Formula & System & Method & Remark & Log10 of the rate of crossing the barrier in s⁻¹ (from the gas at 1 Torr, per free site, 200 °C) & Log10 of the rate of crossing the barrier in s⁻¹ (from the gas at 1 Torr, per free site, 300 °C) & Log10 of the rate of crossing the barrier in s⁻¹ (from the gas at 1 Torr, per free site, 400 °C) & Log10 of the rate constant of crossing the barrier in s⁻¹ (from the adsorbed state, 100 °C) & Log10 of the rate constant of crossing the barrier in s⁻¹ (from the adsorbed state, 200 °C) & Log10 of the rate constant of crossing the barrier in s⁻¹ (from the adsorbed state, 300 °C) \\
\hline
α-cristobalite SiO2(101) with 4.9 single silanols per nm² & reaction O-WF5* + glycol → O-WF4(OCH2CH2OH)* + HF (co-reactant's ligand exchange; following O-H* + WF6 → O-WF5* + HF; the grafted W is bonded to one O of the surface), 1.63 nm² cell & transition-state theory on RPBE//r²SCAN+rVV10 & r2SCAN+rVV10 missed its lab check on barriers & -13.5 & -11.5 & -10.1 & -8.7 & -4.7 & -2.1 \\